Compound  Space group  Method  Bulk modulus [GPa]
CdSnSTe  Pmm2  DFT (PBEsol)  38
Al5Ge  #65  PET-MAD-S 1.6 (machine-learned potential)  79
BaPdNiGa  #160  DFT (PBEsol)  61
AlNbO4  #30  SevenNet-l3i5 (machine-learned potential)  184
TaFe4Pd  F-43m  hybrid DFT (HSE06)  161
ZrAu4Zn3  P4/mmm  PET-OMAD-S (machine-learned potential)  130
Sr2Ge3Al  #187  DFT (PBEsol)  45
NaTl2TaO4  #8  SevenNet-l3i5 (machine-learned potential)  26
Sn2Sc2Te5  #164  rVV10  34
Ga4Se2TeS3  #1  DFT (PBEsol)  32
MgBiO3  #148  HISS  151
MgCd3Se4  #215  PET-OMAD-S (machine-learned potential)  49
YAgCuIn  #216  DFT (PBEsol)  94
LuWN3  P21/m  PET-MAD-S 1.6 (machine-learned potential)  67
MgSeO4  I-4  SevenNet-l3i5+D3(BJ) (machine-learned potential)  10
NaLiSeO4  #82  SevenNet-l3i5 (machine-learned potential)  31